DFT results

According to LDA, GaAlS3 (space group R3c) has a hole conductivity effective mass (directional harmonic mean) of 0.589 mₑ.